Mg2NbPd3 (P4/mmm), (110) surface, 10.3 Å film | r²SCAN+D3(BJ)-ATM (remark: doubtful) | density of states within about 0.2 eV of the Fermi level: 0.482 states/eV per atom
MgRuCoGe (F4̄3m, #216) | r²SCAN+rVV10 | density of states within about 0.2 eV of the Fermi level: 0.384 states/eV per atom | mean Fermi velocity: 5.975 10⁵ m/s
In₄AlAs₃Sb₂ (R3m, #160) | DFT-PBEsol | density of states within about 0.2 eV of the Fermi level: 0.040 states/eV per atom
LaAuGe (112̄0) surface (P6̄m2, #187), thickness t = 4.4 Å | DFT-PBEsol | density of states within about 0.2 eV of the Fermi level: 0.977 states/eV per atom
La₃PSe₂ (0 0 1) surface (Immm, #71), thickness t = 19.2 Å | DFT-PBEsol | density of states within about 0.2 eV of the Fermi level: 0.453 states/eV per atom
Au7CuAl2 (I4/mmm), (100) surface, 8.3 Å film | hybrid DFT (HSE06) (remark: doubtful) | density of states within about 0.2 eV of the Fermi level: 0.331 states/eV per atom
ScZr3Ru4 (R-3m), (10-10) surface, 6.6 Å film | hybrid DFT (HSE06) | density of states within about 0.2 eV of the Fermi level: 0.563 states/eV per atom
AgCu9 (Pmmm), (110) surface, 6.3 Å film | DFT-PBEsol (remark: doubtful) | density of states within about 0.2 eV of the Fermi level: 0.289 states/eV per atom
AuSn₂Bi (112̄0) surface (R3m, #160), thickness t = 4.3 Å | MVS (remark: doubtful) | density of states within about 0.2 eV of the Fermi level: 0.433 states/eV per atom
Ti₃Co (1 0 0) surface (Imm2, #44), thickness t = 8.6 Å | hybrid DFT (HSE06) | density of states within about 0.2 eV of the Fermi level: 0.748 states/eV per atom
RuCoNi (1 0 0) surface (C2/m, #12), thickness t = 20.9 Å | DFT-PBEsol | density of states within about 0.2 eV of the Fermi level: 1.397 states/eV per atom | spin polarisation near the Fermi level: -5.35 % | largest spin moment on one atom: 1.214 μB
K₂NbCl₂Br₄ (0 0 1) surface (C2/m, #12), thickness t = 11.8 Å | SCAN+rVV10 | density of states within about 0.2 eV of the Fermi level: 1.097 states/eV per atom
LaRhNiSi₂ (1 0 0) surface (I4̄m2, #119), thickness t = 8.1 Å | DFT (LDA) | density of states within about 0.2 eV of the Fermi level: 0.542 states/eV per atom
Co₂AlSi (1 1 0) surface (Fm3̄m, #225), thickness t = 7.9 Å | DFT (LDA) | density of states within about 0.2 eV of the Fermi level: 0.535 states/eV per atom | largest spin moment on one atom: 0.000 μB
Pd₈AuSn₂ (1 0 0) surface (C2/m, #12), thickness t = 13.3 Å | DFT (LDA) | density of states within about 0.2 eV of the Fermi level: 0.522 states/eV per atom
Sc₂Rh₄Pt₂B (I4/mmm, #139) | r²SCAN+SOC | density of states within about 0.2 eV of the Fermi level: 0.700 states/eV per atom
La₂AlSi (Pmc2₁, #26) | OFR2 | density of states within about 0.2 eV of the Fermi level: 1.001 states/eV per atom
HfSi2 (P6222) | DFT (LDA) | density of states within about 0.2 eV of the Fermi level: 0.366 states/eV per atom
HfZr₂C₃ (101̄0) surface (P3̄m1, #164), thickness t = 14.2 Å | hybrid DFT (HSE06) | density of states within about 0.2 eV of the Fermi level: 0.271 states/eV per atom
TiAl₈ (1 1 0) surface (I4/mmm, #139), thickness t = 12.2 Å | WC | density of states within about 0.2 eV of the Fermi level: 0.559 states/eV per atom
HfCuZn (P-6m2), (11-20) surface, 12.8 Å film | hybrid DFT (HSE06) | density of states within about 0.2 eV of the Fermi level: 0.651 states/eV per atom
V₇W₂Mo₂ (1 0 0) surface (C2/m, #12), thickness t = 16.2 Å | HSE03 | density of states within about 0.2 eV of the Fermi level: 0.839 states/eV per atom
LaO (I-43m), (001) surface, 11.1 Å film | TM | density of states within about 0.2 eV of the Fermi level: 0.547 states/eV per atom
Ba₃CaMg₂ (1 0 1) surface (P4/mmm, #123), thickness t = 8.2 Å | DFT-PBEsol | density of states within about 0.2 eV of the Fermi level: 1.216 states/eV per atom
MgSc₂Pd₄Sn (112̄0) surface (R3̄m, #166), thickness t = 9.1 Å | WC | density of states within about 0.2 eV of the Fermi level: 0.498 states/eV per atom
Y3AsS2 (P-3m1), (10-10) surface, 6.8 Å film | DFT (r2SCAN) | density of states within about 0.2 eV of the Fermi level: 0.377 states/eV per atom
Ti₃WIr₂ (1 0 1) surface (P4/mmm, #123), thickness t = 8.8 Å | optPBE-vdW | density of states within about 0.2 eV of the Fermi level: 1.004 states/eV per atom
Sc₂PtSn (1 1 0) surface (P4/mmm, #123), thickness t = 9.3 Å | DFT (r2SCAN) | density of states within about 0.2 eV of the Fermi level: 0.360 states/eV per atom
WMo₈ (1 0 1) surface (I4/mmm, #139), thickness t = 8.9 Å | hybrid DFT (HSE06) | density of states within about 0.2 eV of the Fermi level: 0.551 states/eV per atom
PtAg₅ (1 1 0) surface (P4/mmm, #123), thickness t = 8.0 Å | DFT (r2SCAN) | density of states within about 0.2 eV of the Fermi level: 0.343 states/eV per atom
TiIrGe (P6̄m2, #187) | v2-sregTM | density of states within about 0.2 eV of the Fermi level: 0.680 states/eV per atom | mean Fermi velocity: 4.158 10⁵ m/s
YMn₂Si₂ (1 0 0) surface (I4/mmm, #139), thickness t = 7.7 Å | optB86b-vdW | density of states within about 0.2 eV of the Fermi level: 0.659 states/eV per atom | spin polarisation near the Fermi level: -21.04 % | largest spin moment on one atom: 2.614 μB